DFT results

[harmonic transition-state theory on RPBE//rev-vdW-DF2] reaction Mo(Cp)* → Mo* + (Cp)* on Mo(321): log10 of the forward rate coefficient in s⁻¹ at 200 °C = 11.2, log10 of the forward rate coefficient in s⁻¹ at 300 °C = 11.6, log10 of the forward rate coefficient in s⁻¹ at 400 °C = 11.8, base-10 logarithm of the per-site reverse rate constant in s⁻¹ at 300 °C and unit coverages = 5.9
[harmonic transition-state theory on rev-vdW-DF2] reaction Ru(chd)(CO)3* → Ru(CO)3* + chd* on Ru(0001) precovered with 1.3 chd per nm², 1.59 nm² cell, chd: 1,3-cyclohexadiene (remark: this method missed its lab check on clean surfaces' barriers; the search may have missed a lower arrangement of the layer; may be too fast, as any rise to the separated fragments isn't counted): log10 of the forward rate coefficient in s⁻¹ at 200 °C = 2.4, log10 of the forward rate coefficient in s⁻¹ at 300 °C = 4.5, log10 of the forward rate coefficient in s⁻¹ at 400 °C = 6.0, log10 of the reactive sticking coefficient at 300 °C, neglecting site blocking by the layer = 0.0
[harmonic transition-state theory on optB88-vdW//rev-vdW-DF2] SiH2F* → SiHF* + H* on Ir(211) (remark: the same calculation in rev-vdW-DF2 missed its lab check on barriers; a pose with a barely broken bond is lower; the saddle is mainly another motion than the bond's breaking): log10 of the forward rate coefficient in s⁻¹ at 200 °C = 11.7, log10 of the forward rate coefficient in s⁻¹ at 300 °C = 11.9, log10 of the forward rate coefficient in s⁻¹ at 400 °C = 12.1
[harmonic transition-state theory on optB88-vdW//rev-vdW-DF2] elementary step cyclo[C(CHCH)CCHCHCH]* → cyclo[C(CHC)CCHCHCH]* + H* on the Rh(211) surface (remark: the same calculation in rev-vdW-DF2 missed its lab check on barriers): log10 of the forward rate coefficient in s⁻¹ at 200 °C = 7.1, log10 of the forward rate coefficient in s⁻¹ at 300 °C = 8.2, log10 of the forward rate coefficient in s⁻¹ at 400 °C = 8.9, base-10 logarithm of the per-site reverse rate constant in s⁻¹ at 300 °C and unit coverages = 7.0